{"compound": "Be2SnSiAs4", "space_group": "I-4", "method": "DD-RSH-CAM", "computed largest eigenvalue gap in the neighborhood of the Fermi level [eV]": 1.296, "computed energy of the lowest unoccupied state relative to the highest occupied state [eV]": 1.296}